First-principles data

Crystal  System  Functional  Remark  Energy required for removal at the least strongly held site found, any ligands being taken from the surface [eV]
Au(100) surface carrying 8.9 adsorbed iodine atoms per nm², with no termination before adsorption  removal of one surface atom as AuI2(g), 1.34 nm² cell  rev-vdW-DF2//r2SCAN+rVV10  not checked against measurements; a rebuilt layer, which a real surface needn't reach; an upper bound  1.51